MACE-MPA-0 (machine-learned potential) predicts that Na2HgSiSe4 in I-42m (remark: without LO-TO splitting) has an ω_max(Γ) of 398 cm⁻¹.

PBEsol predicts that Pt₉Al₂Ga in P3̄m1 (remark: without LO-TO splitting) has an ω_max(Γ) of 245 cm⁻¹.

PBEsol gives Cu₂CdSnSe₃Te in Cm (-1.5% biaxial strain in the (010) plane) (remark: without LO-TO splitting) an ω_max(Γ) of 222 cm⁻¹.

LDA gives MgAs₂O₆ in P3̄1m (remark: without LO-TO splitting) an ω_max(Γ) of 744 cm⁻¹.